DD-r2SCANH with spin-orbit coupling run on rhombohedral Ag₃VO₄ (R3m) finished: excess of the smallest direct bandgap over the fundamental bandgap at the DD-r2SCANH level = 0.55 eV